Simulation summary

Zr3C (#194) was studied in DFT (r2SCAN), where its heat of formation equals -0.50 eV/atom.

Li5Pd2Ga (#115) (wavelength: 633, thickness: 10) was studied in PBEsol, from the optical spectrum, where its intraband plasma frequency equals 5.24 eV.